{"formula": "non-crystalline Ge33Te45Se22 (at.%)", "xc": "r2SCAN+rVV10", "remark": "a learned potential made the glass; this method failed its lab check; its conductivities tend to be low", "κ_AF at 100 K [W m-1 K-1]": 0.127, "κ_AF at 150 K [W m-1 K-1]": 0.132, "κ_AF at 200 K [W m-1 K-1]": 0.134, "κ_AF at 250 K [W m-1 K-1]": 0.135, "κ_AF at 400 K [W m-1 K-1]": 0.137, "κ_AF at 500 K [W m-1 K-1]": 0.137}
{"formula": "non-crystalline B69C31 (at.%, 2.101 g/cc)", "xc": "r2SCAN+rVV10", "remark": "a learned potential made the glass; this method failed its lab check; its conductivities tend to be low", "κ_AF at 100 K [W m-1 K-1]": 0.426, "κ_AF at 150 K [W m-1 K-1]": 0.754, "κ_AF at 200 K [W m-1 K-1]": 1.05, "κ_AF at 250 K [W m-1 K-1]": 1.29, "κ_AF at 400 K [W m-1 K-1]": 1.74, "κ_AF at 500 K [W m-1 K-1]": 1.90}
{"formula": "non-crystalline Sb18Te52Se30 (at.%)", "xc": "r2SCAN+rVV10", "remark": "a learned potential made the glass; this method failed its lab check; its conductivities tend to be low", "κ_AF at 100 K [W m-1 K-1]": 0.144, "κ_AF at 150 K [W m-1 K-1]": 0.150, "κ_AF at 200 K [W m-1 K-1]": 0.152, "κ_AF at 250 K [W m-1 K-1]": 0.153, "κ_AF at 400 K [W m-1 K-1]": 0.154, "κ_AF at 500 K [W m-1 K-1]": 0.154}
{"formula": "non-crystalline Al2O3–SrO–HfO2–SiO2 (47.1 mol% Al2O3, 32.4 mol% SrO, 10.3 mol% HfO2, 10.3 mol% SiO2)", "xc": "r2SCAN+rVV10", "remark": "a learned potential made the glass; this method failed its lab check; its conductivities tend to be low", "κ_AF at 100 K [W m-1 K-1]": 0.411, "κ_AF at 150 K [W m-1 K-1]": 0.587, "κ_AF at 200 K [W m-1 K-1]": 0.715, "κ_AF at 250 K [W m-1 K-1]": 0.809, "κ_AF at 400 K [W m-1 K-1]": 0.965, "κ_AF at 500 K [W m-1 K-1]": 1.02}